First-principles data

* Rb2(N3)I (P4/mbm): r2SCAN+rVV10 volume 25.5 Å^3/atom
* Hg4In7 (P4/mmm): DFT (r2SCAN) volume 26.4 Å^3/atom
* PbUO4 (R-3m): r2SCAN+rVV10 volume 13.9 Å^3/atom
* cubic perovskite KBiO3: DFT (r2SCAN) volume 14.8 Å^3/atom